DFT results

formula, space group, system, functional, remark, result
zinc-blende SiGe, F-43m, "vacancy of Si, an ordered alloy, charge -1, spin 3/2, about Td symmetry, nucleus: Ge with 4 Si at 2.40 to 2.41 Å, 4.07 Å from the atom with the most spin, mean of 12 alike", HSE06, the isotropic part lacks core polarization, ⁷³Ge Fermi contact hyperfine interaction -3.28 MHz; anisotropic ⁷³Ge hyperfine coupling constant b (A∥ = a + 2b) -0.66 MHz
oxygen interstitial in an platinum(111)/amorphous ZrO2/platinum(111) stack, -, "3.7 Å inside the electrode from interface 1, 9.9×10¹³ per cm²", PBEsol, one site in one model; only its sign was checked against measurements, electron Schottky barrier shift (positive if the effective work function rises) -0.10 eV
reaction of adsorbed Al(N(CH3)2)3 with adsorbed NiCl2 to give adsorbed Al(N(CH3)2)3Cl and NiCl on the Al/Ni-terminated (110) surface of NiAl, -, -, RPBE//rev-vdW-DF2, "only an estimate, as no saddle converged", reaction barrier referenced to the separately adsorbed reactants 1.01 eV
low quartz (silicon(IV) oxide), -, "oxygen-site fluorine next to silicon-site germanium, charge 0, spin 1/2, about C1 symmetry, nucleus: O with 2 Si at 1.62 Å, 3.24 Å from the atom with the most spin", HSE06, -, integrated p spin density inside the atomic PAW sphere 0.008 electrons
4H-SiC, P63mc, "F on C's site next to a vacancy of Si, on the hexagonal site of Si and the quasi-cubic site of C, net spin 2 μB at charge +1 and 1 μB at charge 0, in a metastable form at charge 0", HISS, such values missed their lab check, "PL band width W(0 K) for electron capture by the +1 state 0.45 eV; PL FWHM (0 K, hole capture, initial charge 0) 0.40 eV"
amorphous Si3N4 with 4.3 NH2 and 4.3 NH per nm², -, "reaction N-H* + HfCp2Cl2 → N-Hf(C5H5)Cl2* + CpH (HfCp2Cl2 = dichlorobis(cyclopentadienyl)hafnium), 1.16 nm² cell", r²SCAN+rVV10, its edge-sharing tetrahedra may be unusually reactive; one patch of a glass that a learned potential made; the slab has a lower form, d(Hf–N) of the new bond in the product 2.07 Å
an isolated pair of neutral Ni and Kr atoms, -, "lowest electronic state found, relative to the separate atoms", scalar-relativistic PBE0, not checked against measurements, interaction energy ΔE_int at 2 Å 1.171 eV; interaction energy ΔE_int at 2.2 Å 0.495 eV; interaction energy ΔE_int at 2.4 Å 0.211 eV; interaction energy ΔE_int at 2.6 Å 0.100 eV; interaction energy ΔE_int at 2.8 Å 0.054 eV
W5Si3, I4/mcm, "Si vacancy, site of multiplicity 8 and symmetry m.2m", RPBE + dilute-defect thermodynamics, the same calculation in r2SCAN missed its lab check on diffusion in compounds, "effective formation energy at 300 °C in the stoichiometric crystal 1.34 eV; apparent defect formation energy at 300 °C, 0.2 at.% excess Si 1.94 eV; apparent defect formation energy at 300 °C, 0.2 at.% excess W 1.12 eV"
elementary step *NH → *H + *N on the Al-terminated (100) surface of RuAl, -, -, rev-vdW-DF2, not checked against measurements, ΔE_r (each adsorbed species calculated separately) 0.28 eV
gaseous MoCl5(NCO), -, name: pentachloro(isocyanato)molybdenum, ωB97M-V//ωB97X-D3(BJ), -, energy change of the cation on relaxation from the neutral geometry (with rearrangement) -2.14 eV; ΔE for anion relaxation from the neutral equilibrium structure -0.28 eV
Cu, Fm-3m, "solute Si on the (111) surface, unreconstructed, with the A step (close-packed, with a square microfacet), on the vicinal (557) surface with terraces 12.4 Å wide, one Si per 7.6 Å of step, with Si in place of a top-layer Cu atom in the terrace's middle", PBEsol, -, height relative to the unrelaxed terrace -0.03 Å; shortest Si-Cu interatomic distance 2.47 Å
zincblende indium monophosphide, "F-43m, no. 216", "vacancy on the indium sublattice, net spin 1 μB at charge -2 and 0 μB at charge -3", HISS, "from an extrapolated curve; such barriers missed their lab check, and real ones can be far lower", "classical hole-capture energy barrier from the crossing of the configuration-coordinate curves, initial charge -3 0.76 eV"